Simulation summary

RPBE ΔSCF on r²SCAN+rVV10 geometries run on bare Cu(111), Cl atom (bonded to 3 Cu of the surface; one of 2 alike) of the adsorbed product of the step SiH2Cl* → SiH2* + Cl* (earlier: SiH2Cl2 dissociates at its bond to Cl), coverage 1.14 per nm² (remark: its lab check passed, but had no case like this; the product may have lower forms) finished: E_B(Cl 2p3/2) (E_F = 0, calibrated to one experimental line) = 198.31 eV